Calculated properties

methylated amorphous SiO₂ as a model for SiOCH, with 2.8 Si–CH₃ nm⁻² and 1.4 OH nm⁻², reaction O-[C3H9Si]* + Ni(dmap)2 → O-Ni(dmap)* + [C3H9Si]dmap (Ni(dmap)2 = bis(1-dimethylamino-2-propoxo)nickel) at a full inhibitor layer of (dimethylamino)trimethylsilane (bound by SiMe3(NMe2) + H* → SiC3H9* + C2H7N; 0.7 per nm²), surface cell area 1.45 nm² by r2SCAN+rVV10 (remark: an unconfirmed saddle; one patch of a glass that a learned potential made; the slab may have a lower form) => Bader net atomic charge of the reacting Si at the saddle point 3.02 e, Bader net atomic charge of the reacting Ni at the saddle point 1.02 e